DFT results

[r2SCAN meta-GGA] zirconium tin carbide in P6₃/mmc, No. 194, at the lattice parameters of Zr₂GeC (remark: doubtful): mean density of states in a window of roughly ±0.2 eV centred on EF = 0.308 states/eV per atom, G_Hill = 108.2 GPa, Poisson's ratio (Hill) = 0.274, speed of sound (longitudinal, polycrystalline) = 6.657 km/s, shear sound speed (polycrystalline) = 3.713 km/s, elastic Debye temperature θD = 482.9 K
[r2SCAN meta-GGA] RuPtAl2 in Cmcm: atomic volume = 13.6 Å³ per atom
[rev-vdW-DF2] WMnSe₄ in C2/m, No. 12: atomic volume = 20.4 Å³ per atom
[DFT (PBEsol)] GeSi₆C₆Sn in R3m, No. 160: E_f = 0.14 eV per atom
[r2SCAN meta-GGA] TiSiGe in Amm2, -0.75% biaxial strain in the (010) plane: mean density of states in a window of roughly ±0.2 eV centred on EF = 0.247 states/eV per atom, elastic strain energy = 1.379 meV/atom, average in-plane normal stress (+ tensile, − compressive) = -1.922 GPa
[HSE06 hybrid DFT] CaIrAu in Imma, No. 74: theoretical E_gap = 0.00 eV
[PET-OMat-S (machine-learned potential)] YFeIn₅ in P4/mmm, No. 123 (remark: not the ground state): elastic stiffness c44 = 31.21 GPa, Poisson's ratio (Hill) = 0.238, speed of sound (longitudinal, polycrystalline) = 3.468 km/s, shear sound speed (polycrystalline) = 2.034 km/s, elastic Debye temperature θD = 235.7 K
[r2SCAN-L] TaMoAuAl₅ in Pmm2, No. 25: atomic volume = 15.6 Å³ per atom
[r2SCAN meta-GGA] Pb₄MnSe₂Te₃ in I4mm, No. 107, +1.2% isotropic strain within the (001) plane (remark: not the ground state): atomic volume = 31.8 Å³ per atom
[DFT-LDA] AgTiTe₂ in Cm, No. 8: mean density of states in a window of roughly ±0.4 eV centred on EF = 0.754 states/eV per atom
[DFT (PBEsol)] wurtzite zinc telluride in P6₃mc, No. 186: effective mass of electrons = 0.09 m0 [measured: ZnTe (F-43m): electron mass = 0.12 m_e (weighted average over directions)]
[HSE12s] URh₂Ge₂ in I4/mmm, No. 139, +2.4% axial strain in the [100] direction: magnetization M = 0.00 μB/atom
[DFT (PBEsol)] CsCrSb2S7 in C2 (remark: without LO-TO splitting): highest Γ-point phonon frequency = 392 cm^-1
[DFT-LDA] chalcopyrite copper gallium ditelluride, -1.5% axial strain in the [100] direction: atomic volume = 25.8 Å³ per atom
[MS0] Zr₂TiHfS₈ in P3̄m1, No. 164: theoretical E_gap = 0.76 eV
[r2SCAN meta-GGA] K2CdPb in Cmcm: bulk modulus = 14 GPa